First-principles data

We ran HSE06-D3(BJ)//r2SCAN+rVV10 on the etch step (*GeH)(*Si)2Si(OH) + H2O(g) + H2O(g) → (*Si)2Si(OH)2 + *GeH2 + H2O(g) (H2O breaking the Si-Ge dimer bond, with a second H2O as the proton's relay) on Si₀.₅Ge₀.₅(100)-(2×1):H (one H per dimer atom) (Si site, nearest neighbors before the step: O 1.66 Å, Si 2.35 Å, Si 2.36 Å, Ge 2.47 Å, bond broken: 2.47 Å, cell area: 1.22 nm²) (remark: r2SCAN+rVV10 missed its lab check on barriers; one random arrangement of the alloy; the saddle may be that of another motion) and found that its activation barrier relative to the adsorbed reactants is 1.01 eV, its transition-state energy relative to the separated reactants is 0.18 eV and its reverse activation energy relative to the adsorbed products is 1.36 eV.